First-principles data

At the r²SCAN+rVV10, harmonic level, As1 Te1 (Fm-3m) shows a lowest zone-center optical phonon frequency from r2SCAN (imaginary modes shown as negative) of 148 cm⁻¹, a highest zone-centre mode frequency from r²SCAN, neglecting LO–TO splitting of 148 cm⁻¹, a lowest phonon frequency at cell-doubling wave vectors from r2SCAN (negative values denote imaginary modes) of 36 cm⁻¹, a phonon ω_min (r2SCAN, negative if imaginary, else 0) of 0 cm⁻¹, a maximum phonon frequency (r2SCAN) of 162 cm⁻¹ and a r2SCAN phonon frequency averaged over all modes of 96 cm⁻¹.
According to r²SCAN, harmonic, Hg1 Mg26 Se27 (Fm-3m) has a lowest zone-center optical phonon frequency from r2SCAN (imaginary modes shown as negative) of 52 cm⁻¹, a highest zone-centre mode frequency from r²SCAN, neglecting LO–TO splitting of 331 cm⁻¹, a phonon ω_min (r2SCAN, negative if imaginary, else 0) of 0 cm⁻¹, a maximum phonon frequency (r2SCAN) of 334 cm⁻¹, a r2SCAN phonon frequency averaged over all modes of 162 cm⁻¹ and a ratio of upper to lower edge energy of the lowest-energy phonon gap with the r2SCAN meta-GGA (taken as 1 if gapless) of 1.
According to r²SCAN, harmonic, As1 Ho1 Se1 (Pnma) has a lowest zone-center optical phonon frequency from r2SCAN (imaginary modes shown as negative) of 39 cm⁻¹, a highest zone-centre mode frequency from r²SCAN, neglecting LO–TO splitting of 196 cm⁻¹, a lowest phonon frequency at cell-doubling wave vectors from r2SCAN (negative values denote imaginary modes) of 22 cm⁻¹, a phonon ω_min (r2SCAN, negative if imaginary, else 0) of 0 cm⁻¹, a maximum phonon frequency (r2SCAN) of 229 cm⁻¹ and a r2SCAN phonon frequency averaged over all modes of 136 cm⁻¹.